a-SiO2/a-HfO2 heterostructure with a ternary oxide interlayer of 50 cation% Al and 50 cation% Li
functional: r2SCAN meta-GGA
remark: a learned potential made the glass
Vt shift: -0.560 V
extra thickness: 1.45 Å
energy per cation relative to the crystalline oxide: -0.157 eV

a-SiO2/a-HfO2 heterostructure with a ternary oxide interlayer of 50 cation% Ga and 50 cation% P
functional: r2SCAN meta-GGA
remark: a learned potential made the glass
Vt shift: -0.228 V
extra thickness: 3.00 Å
energy per cation relative to the crystalline oxide: -0.335 eV

a-SiO2/a-HfO2 heterostructure with a ternary oxide interlayer of 50 cation% Ba and 50 cation% Pa
functional: r2SCAN meta-GGA
remark: a learned potential made the glass
Vt shift: -0.665 V
extra thickness: 3.21 Å
energy per cation relative to the crystalline oxide: -0.834 eV

a-SiO2/a-HfO2 heterostructure with a ternary oxide interlayer of 50 cation% In and 50 cation% Lu
functional: r2SCAN meta-GGA
remark: a learned potential made the glass
Vt shift: -0.132 V
extra thickness: 2.45 Å
energy per cation relative to the crystalline oxide: 0.283 eV

a-SiO2/a-HfO2 heterostructure with a ternary oxide interlayer of 75 cation% Y and 25 cation% Sc
functional: r2SCAN meta-GGA
remark: a learned potential made the glass
Vt shift: -0.371 V
extra thickness: 2.42 Å
energy per cation relative to the crystalline oxide: 0.015 eV

a-SiO2/a-HfO2 heterostructure with a ternary oxide interlayer of 75 cation% Ra and 25 cation% Nd
functional: r2SCAN meta-GGA
remark: a learned potential made the glass
Vt shift: -1.11 V
extra thickness: 3.46 Å
energy per cation relative to the crystalline oxide: -1.00 eV

a-SiO2/a-HfO2 heterostructure with a ternary oxide interlayer of 50 cation% Ag and 50 cation% Nd
functional: r2SCAN meta-GGA
remark: a learned potential made the glass
Vt shift: -0.787 V
extra thickness: 2.30 Å
energy per cation relative to the crystalline oxide: -0.156 eV

amorphous SiO2/HfO2 with an oxide layer of 50% Li and 50% Ra
functional: r2SCAN meta-GGA
remark: a learned potential made the glass
Vt shift: -1.61 V
extra thickness: 2.34 Å
energy per cation relative to the crystalline oxide: -1.10 eV